DFT results

Crystal  Case  Theory  Remark  Result
bare Ru(0001)  bis(2,4-dimethylpentadienyl)ruthenium adsorbed on a full inhibitor layer of (dimethylamino)trimethylsilane (bound by SiMe3(NMe2) → SiC5H14N* + ½ H2; 1.9 per nm²), less one molecule per cell,, 1.57 nm² cell  transition-state theory on optB88-vdW//r2SCAN+rVV10  not checked against measurements; the inhibitors move aside, over an unknown barrier; with estimated vibrations  Arrhenius activation energy for molecular desorption (250 °C) 1.91 eV; log10 of the molecular desorption rate constant in s⁻¹ at 150 °C -3.1; log10 of the molecular desorption rate constant in s⁻¹ at 250 °C 1.3; log10 of the molecular desorption rate constant in s⁻¹ at 350 °C 4.2
non-crystalline SiO2 with 4.1 surface OH groups per square nanometer  MoO2Cl2 adsorbed on a full inhibitor layer of methanesulfonic acid (bound by MeSO3H + OH* → CH3SO3* + H2O; 3.4 per nm²), 1.45 nm² supercell  transition-state theory on ωB97M-V//r2SCAN+rVV10  not checked against measurements; one patch of a glass that a learned potential made; the slab has a lower form; with estimated vibrations  Arrhenius activation energy for molecular desorption (400 °C) 0.53 eV; log10 of the molecular desorption rate constant in s⁻¹ at 250 °C 11.3; log10 of the molecular desorption rate constant in s⁻¹ at 400 °C 12.4; log10 of the molecular desorption rate constant in s⁻¹ at 550 °C 13.1
bare W(110)  tricarbonyl(trimethylenemethane)ruthenium adsorbed on a full inhibitor layer of 3-hexyne (bound by hexyne → C6H9* + ½ H2; 3.4 per nm²), less one molecule per cell,, 1.48 nm² cell  transition-state theory on optB88-vdW//r2SCAN+rVV10  not checked against measurements; with estimated vibrations  Arrhenius activation energy for molecular desorption (250 °C) 1.07 eV; log10 of the molecular desorption rate constant in s⁻¹ at 150 °C 7.6; log10 of the molecular desorption rate constant in s⁻¹ at 250 °C 10.0; log10 of the molecular desorption rate constant in s⁻¹ at 350 °C 11.7
clean Mo(110)  MoO2Cl2 adsorbed on a full inhibitor layer of N,N-dimethylaniline (bound by PhNMe2 → C8H10N* + ½ H2; 2.0 per nm²), less one molecule per cell,, 1.54 nm² supercell  transition-state theory on rev-vdW-DF2//r2SCAN+rVV10  not checked against measurements; with estimated vibrations  Arrhenius activation energy for molecular desorption (400 °C) 4.11 eV; log10 of the molecular desorption rate constant in s⁻¹ at 250 °C -21.4; log10 of the molecular desorption rate constant in s⁻¹ at 400 °C -12.6; log10 of the molecular desorption rate constant in s⁻¹ at 550 °C -7.0
2×1-reconstructed Si(100) with both atoms of each dimer terminated by one H apiece  MoO2Cl2 adsorbed on a full inhibitor layer of butylphosphonic acid (bound by BuPO3H2 + H* → PC4H10O3* + H2; 5.1 per nm²), less one molecule per cell,, 1.18 nm² supercell  transition-state theory on r2SCAN+rVV10  not checked against measurements; with estimated vibrations  Arrhenius activation energy for molecular desorption (400 °C) 0.83 eV; log10 of the pre-exponential factor for molecular desorption in s⁻¹ at 400 °C 17.4; log10 of the molecular desorption rate constant in s⁻¹ at 250 °C 9.3; log10 of the molecular desorption rate constant in s⁻¹ at 400 °C 11.1; log10 of the molecular desorption rate constant in s⁻¹ at 550 °C 12.3
amorphous HfO2 with 6.7 OH per nm²  tetrakis(ethylmethylamido)hafnium adsorbed on a full inhibitor layer of (dimethylamino)trimethylsilane (bound by SiMe3(NMe2) + H* → SiC3H9* + C2H7N; 2.5 per nm²), 1.19 nm² cell  transition-state theory on r2SCAN+rVV10  not checked against measurements; one patch of a glass that a learned potential made; with estimated vibrations  Arrhenius activation energy for molecular desorption (250 °C) 0.86 eV; log10 of the pre-exponential factor for molecular desorption in s⁻¹ at 250 °C 20.4; log10 of the molecular desorption rate constant in s⁻¹ at 150 °C 10.2; log10 of the molecular desorption rate constant in s⁻¹ at 250 °C 12.2
TiN(111), with a full layer of O in the places of the next N, and H on one O in three  tetrakis(dimethylamido)hafnium adsorbed on a full inhibitor layer of trimethoxy(propyl)silane (bound by Si(nPr)(OMe)3 + H* → SiC5H13O2* + CH4O; 1.8 per nm²), less one molecule per cell,, 1.62 nm² cell  transition-state theory on optB88-vdW//r2SCAN+rVV10  not checked against measurements; with estimated vibrations  Arrhenius activation energy for molecular desorption (250 °C) 1.19 eV; log10 of the molecular desorption rate constant in s⁻¹ at 150 °C 4.9; log10 of the molecular desorption rate constant in s⁻¹ at 250 °C 7.6; log10 of the molecular desorption rate constant in s⁻¹ at 350 °C 9.4
a-Si3N4 with an areal density of 4.3 per nm² for NH2 and 4.3 per nm² for NH  tetrakis(ethylmethylamido)hafnium adsorbed on a full inhibitor layer of acetic acid (bound by AcOH + NH2* → C2H3O2* + NH3; 4.3 per nm²), 1.16 nm² supercell  transition-state theory on r2SCAN+rVV10  not checked against measurements; crowded by its periodic images; one patch of a glass that a learned potential made; the slab has a lower form; with estimated vibrations  Arrhenius activation energy for molecular desorption (250 °C) 0.88 eV; log10 of the pre-exponential factor for molecular desorption in s⁻¹ at 250 °C 20.4; log10 of the molecular desorption rate constant in s⁻¹ at 150 °C 10.0; log10 of the molecular desorption rate constant in s⁻¹ at 250 °C 12.0